Computed values

formula, space group, case, theory, remark, result
amorphous SiO2 surface with an OH density of 4.1 nm⁻², -, "reaction Ru(tmm)(CO)3 → Ru(tmm)(CO)2* + CO (Ru(tmm)(CO)3 = tricarbonyl(trimethylenemethane)ruthenium) at a full inhibitor layer of (tert-butyl)(dimethylamino)dimethylsilane (bound by SiMe2(tBu)(NMe2) + H* → SiC6H15* + C2H7N; 2.1 per nm²), lateral cell area: 1.45 nm²", optB88-vdW//r2SCAN+rVV10, not checked against measurements; one patch of a glass that a learned potential made; the slab has a lower form, reaction energy (from the separated reactants to the adsorbed products) 1.32 eV; reaction energy (from the separated reactants to the separated products) 1.17 eV
ordered PbZr0.5Ti0.5O3, "R3m, #160", "F incorporated on the O sublattice (FO), Wyckoff 9b, coordination shell 1 × Ti and 1 × Zr, mean distance 2.05 Å", r2SCAN with HSE06 band edges + a polaron self-interaction correction, the host's gap is unsure; this method missed its lab check, transition level above valence band (+1/0) 3.25 eV; transition level below conduction band (+1/0) 0.63 eV
clean Ru(0001), -, "surface Ru atom (bonded to 9 Ru, and to Ni of the adsorbate; level with the adsorbate-free surface's top heavy atom) beside the adsorbed product of the step Ni(CO)4 → Ni(CO)3* + CO*, areal coverage of 0.99 per square nanometer", r2SCAN ΔSCF on r2SCAN+rVV10 geometries, "its lab check passed, but had no case like this; the product may have lower forms", "core-level Ru 3d5/2 binding energy (from the Fermi level, calibrated to one measured line) 279.77 eV; core-level Ru 3d5/2 binding-energy shift (relative to the substrate's own line) -0.23 eV; initial-state part of the Ru 3d5/2 shift (relative to the substrate's own line) -0.16 eV; final-state (screening) part of the Ru 3d5/2 shift (relative to the substrate's own line) -0.07 eV"
Ge-doped orthorhombic Pbcn Hf0.5Zr0.5O2 with 37.5% of cation sites doped, -, "cell and ions relaxed to zero stress, single Ge12Hf10Zr10O64 SQS cell", r2SCAN+rVV10, -, effective coordination number of O 2.7; mean bond length of O 2.000 Å
P42/nmc HfO2 with 6.25 cation% Si layered plane by plane into adjacent cation planes normal to the polar phase's c-axis, -, Hf30Si2O64 cell at its equilibrium lattice parameters, r2SCAN meta-GGA, "not checked against measurements; the tetragonal cell is distorted, and is tetragonal only on average; the cell is held, and may deform if free", mean optical permittivity 4.62
substitutional Mg on one Al site 5.4 Å below the Al-terminated Al3Ti(110) surface, -, -, rev-vdW-DF2, -, height of Mg above the clean surface's top atoms -5.33 Å; displacement of Mg from the lattice site 0.03 Å; distance from Mg to the nearest Al 2.75 Å; distance from Mg to the nearest Ti 2.90 Å; Bader charge of Mg 1.41 e; largest displacement of a host atom 0.07 Å
gaseous MoOCl(NMe2)⁺, -, "doublet, cation of: chloro(dimethylamido)oxomolybdenum", ωB97X-D3(BJ), -, Hirshfeld charge on the Mo atom 0.96 e; Hirshfeld charge on the O atom -0.22 e; Hirshfeld charge on the Cl atom -0.06 e; Hirshfeld charge on the dimethylamido ligand 0.32 e; Hirshfeld spin population on the Mo atom 1.04; Hirshfeld spin population on the O atom -0.01
Ti in place of one Ni atom 5.0 Å below the Ni/Si-terminated NiSi(010) surface, -, axes b < a < c, r2SCAN+rVV10 on rescaled rev-vdW-DF2 geometries, the same calculation in rev-vdW-DF2 missed its lab check on pure metals, "substitution energy (Ti taken from solid Ti, Ni returned to ferromagnetic solid Ni) 1.51 eV"
ZnInGaO4, R3m, "Al on Zn's site, with the pure elements as reservoirs", r2SCAN with HSE06 band edges, not checked against measurements, formation energy with Fermi level in mid gap -4.90 eV; most stable charge with Fermi level in mid gap 1 e
gaseous IrH(PF3), -, name: hydrido(trifluorophosphine)iridium, PBE0-D3(BJ)//ωB97X-D3(BJ), not checked against measurements, vertical ionization energy 8.15 eV; adiabatic ionization energy 7.90 eV; vertical electron affinity 1.10 eV; anion vertical detachment energy 2.93 eV
amorphous MoO3 with 4.1 OH per nm² (a model of molybdenum's native oxide), -, "reaction O-H* + MoOCl4 → O-MoCl4(OH)*, 1.46 nm² cell, gas at 10 Pa", transition-state theory on r2SCAN+rVV10, "this method missed its lab check on sticking probabilities; an upper limit; from a constrained structure, not a true saddle; one patch of a glass that a learned potential made; the product can fall back, so it assumes a further step that takes 1 s; with estimated vibrations", "log10 of the net rate per site in s⁻¹, ignoring competing reactions (150 °C) -14.0; log10 of the net rate per site in s⁻¹, ignoring competing reactions (250 °C) -14.0; log10 of the net rate per site in s⁻¹, ignoring competing reactions (350 °C) -13.9; log10 of the net rate per site in s⁻¹, ignoring competing reactions (450 °C) -13.9"
polar orthorhombic (Pca21) HfO2 with Sr on 3.12% of the cation sites and compensating vacancies on 1.56% of the O sites, -, "(111) film at +2% biaxial strain, one quasi-random Hf31SrO63 cell, single domain, axis 1 the long one and 3 along the polarization as counted from fluorite", DFT (PBEsol), not checked against measurements, elastic constant C44 79 GPa; elastic constant C55 64 GPa; elastic constant C66 102 GPa
Ge (germanium), "Fd-3m, #227", "perfect 60° dislocation, Burgers vector 1/2⟨110⟩, line along ⟨110⟩, glide plane (111), core structure: shuffle set, reconstructed, split or spread over 6 Å, dipole array with cores 18 Å apart", HSE06 on r2SCAN geometries, "not checked against measurements; the cell has little or no gap, so it may not be converged; a split core, whose energy depends on the cell; an electronic state is unsure", line energy (core and elastic parts) 1.002 eV/Å
adsorbed HCl on clean anatase-TiO2(001), -, "not dissociated, surface concentration 0.78E14 cm-2", ωB97M-V//r2SCAN+rVV10, "not checked against measurements; the real surface's reconstruction is left out; at best metastable, as a reacted form is lower in r2SCAN+rVV10; a bond of the surface opens", adsorption energy (negative if bound) -0.45 eV
amorphous Ga2O3, -, "O atom (bonded to 4 Ga; 2.96 Å from the defect) at an O vacancy holding one H (charge -1; as H on metal; the missing O was bonded to 3 Ga; nearest metals Ga at 1.7 Å, Ga at 1.9 Å, Ga at 2.2 Å, Ga at 2.7 Å and Ga at 3.2 Å)", r2SCAN meta-GGA, "such values missed their lab check; a learned potential made the glass; metals trap two of the electrons, and in HSE06 such forms are almost never as stable as charge +1; the sign means little, as η is near 1", quadrupole coupling C_Q of ¹⁷O 2.17 MHz; field-gradient asymmetry η 0.99
bare (10-10) face of AlN, -, "surface Al atom (bonded to 3 N, and to N of the adsorbate; level with the adsorbate-free surface's top heavy atom; one of 3 alike) beside the adsorbed product of the step Hf(NMe2)4 → Hf(NMe2)3* + NMe2*, areal coverage of 1.08 per square nanometer", PBEsol ΔSCF on r2SCAN+rVV10 geometries, "its lab check passed, but had no case like this; its calibration, in a metal, may not carry over; the product may have lower forms", "core-level Al 2p3/2 binding energy (from the vacuum level of the adsorbate-free surface, calibrated to one measured line) 77.84 eV"
gas-phase dissociative electron attachment e⁻ + GeH3(OiPr) → GeH3⁻ + OiPr, -, -, CCSD(T)//ωB97X-D3(BJ), not checked against measurements, thermochemical threshold energy at 0 K 2.24 eV
interstitial oxygen impurity at the 61.9° asymmetrical (1 -5 5)/(-7 -1 1) boundary (Σ = 17) in CoSi2 (fluorite structure), -, "MLIP stability rank 3/77 (rank 1 most stable), solute coverage 0.99 atoms/nm²", RPBE, not checked against measurements; may depend on the cell's size, segregation energy from its most stable site in bulk CoSi2 (negative if bound) -1.37 eV
gas-phase reaction Ru(acnac)3 → Ru(acnac)2 + acnac, -, acnac: 4-methylamino-3-penten-2-onato, ωB97M-V//PBE0-D3(BJ), not checked against measurements, bond dissociation enthalpy at 298 K 320.9 kJ/mol; Gibbs energy of reaction at 298 K and 1 bar 251 kJ/mol; Gibbs energy of reaction at 500 K and 1 bar 204 kJ/mol; Gibbs energy of reaction at 700 K and 1 bar 157 kJ/mol
aqueous-phase Si–C scission by HF in the SiF3-CH(SiH3)2 cluster model of SiC or SiCO, -, "3 additional explicit H₂O, etchant at 1 mol L⁻¹, associative reaction path", ωB97M-V/SMD//B3LYP-D4, this method missed its lab check, gas-phase electronic part of the Gibbs energy barrier at 25 °C 105.2 kJ/mol; continuum solvation part of the Gibbs energy barrier at 25 °C -10.4 kJ/mol; zero-point part of the Gibbs energy barrier at 25 °C -1.4 kJ/mol; thermal enthalpy part of the Gibbs energy barrier at 25 °C -0.8 kJ/mol; entropic (-TΔS) part of the Gibbs energy barrier at 25 °C 55.9 kJ/mol
amorphous In-Ga-Zn-O (In:Ga:Zn = 1:3:6), -, "O atom (bonded to 1 Ga and 2 Zn; 2.92 Å from the defect) at an O vacancy (charge 0; the missing O was bonded to 1 Ga and 3 Zn; nearest metals Zn at 1.4 Å, Zn at 1.6 Å, Zn at 2.0 Å, Ga at 2.5 Å and Zn at 2.9 Å)", r2SCAN meta-GGA, such values missed their lab check; a learned potential made the glass, quadrupole coupling C_Q of ¹⁷O 5.49 MHz; field-gradient asymmetry η 0.38
Mo (molybdenum), "Im-3m, #229", "He trapped at a vacancy, He coordinated by 14 Mo", r2SCAN meta-GGA, -, shortest He-Mo distance 2.74 Å; distance of He from the nearest ideal Mo site (a vacated one) 0.00 Å
wurtzite AlN doped with 8.33% Sc on the cation sites, -, "(0001) film, in-plane biaxial strain +1%, a single quasi-random Al44Sc4N48 configuration, best (lowest) unconstrained path found for reversing P in 48 f.u.", r2SCAN+rVV10, -, volume per cation site (at the transition state) 21.86 Å³; c/a ratio (at the transition state) 1.580; computed band gap (at the transition state) 4.09 eV
"thermal ALD of NiAl on Al/Ni-terminated NiAl(110) from Ni(EtCp)2, then AlH(CH3)2", -, "doses: 10 Pa for 2 s then 100 Pa for 10 s, with 5 s purges", a mean-field microkinetic model on r2SCAN+rVV10//rev-vdW-DF2 (worse than guessing on published processes), "this model missed its lab check; growth from the precursor alone may be false; the model has no sink for the precursor's carbon, so any that stays limits growth; saturation is unsure, as dense layers rebuild the surface; no growth of NiAl, with solid C favoured; that may be false, as this functional puts deposition too far uphill; the co-reactant alone keeps depositing its own metal; not yet steady", net Al growth per cycle (300 °C) 0.28 atoms/nm²; net Ni growth per cycle (300 °C) 0.00 atoms/nm²
TiSi2, Fddd, "C54 structure, axes b < a < c, in uniaxial strain normal to (001), lateral lattice held", r2SCAN meta-GGA, past the first instability in r2SCAN, true tensile stress (at 12% tensile strain) 28.2 GPa; true tensile stress (at 15% tensile strain) 29.9 GPa; true tensile stress (at 18% tensile strain) 31.0 GPa; true tensile stress (at 21% tensile strain) 31.6 GPa; true tensile stress (at 24% tensile strain) 31.6 GPa; true tensile stress (at 27% tensile strain) 30.9 GPa
gas-phase dissociative electron attachment e⁻ + SnMe2Cl2 → SnMeCl2⁻ + CH3, -, -, PBE0-D3(BJ)//ωB97X-D3(BJ), not checked against measurements, thermochemical threshold energy at 0 K -0.21 eV
gaseous BF2(NHMe2), -, name: (dimethylamine)difluoroboron, ωB97M-V//ωB97X-D3(BJ), not checked against measurements, adiabatic electron affinity (the anion is in loosely held pieces) 0.59 eV
"hydroxylated wurtzite ZnO(0001), with 5.6 bridging OH per nm²", -, "adsorbed product of the step O-H* + ZrCl4 → O-ZrCl3* + HCl, coverage 0.92 per nm²", r2SCAN on r2SCAN+rVV10 geometries, the slab has an unscreened polarization field; the product may have lower forms, shift of the vacuum level by the adsorbate (relative to the adsorbate-free surface) 2.26 eV
reaction Mo((CH3)3CNH)((CH3)3CN)(NH2)* → Mo((CH3)3CN)(NH2)* + (CH3)3CNH* on Mo/N-terminated β-Mo2N(001), -, -, harmonic transition-state theory on RPBE//rev-vdW-DF2, the program warned about an electronic state, "log10 of the forward rate constant in s⁻¹ (200 °C) 8.4; log10 of the forward rate constant in s⁻¹ (300 °C) 9.3; log10 of the forward rate constant in s⁻¹ (400 °C) 10.0; log10 of the backward rate constant in s⁻¹ (300 °C, per site at unit coverages) 7.7"
"amorphous silicon oxycarbide with 9% C and without H, containing one interstitial Na atom", -, "charge q = +1, average of all cells", r2SCAN meta-GGA, the glass is a bond-switching model, Bader charge of Na (at the transition state of migration) 0.94 e; net spin moment (at the transition state of migration) 0 μB; distance from Na to its nearest atom (at the transition state of migration) 2.37 Å; strain energy of the glass (at the transition state of migration) 0.28 eV
gaseous TiHF2, -, name: difluorohydridotitanium, r2SCAN-D4//ωB97X-D3(BJ), not checked against measurements, vertical ionization energy 9.12 eV; adiabatic ionization energy 8.72 eV; vertical electron affinity 0.91 eV; adiabatic electron affinity 1.06 eV; anion vertical detachment energy 1.36 eV
gaseous ZrCpBr⁻, -, "quartet, anion of: bromo(cyclopentadienyl)zirconium", r2SCAN-D4//ωB97X-D3(BJ), "the doublet is spin-contaminated, so the true gap may differ much; a ground state's spin is unsure", electronic energy of the doublet relative to the quartet 0.20 eV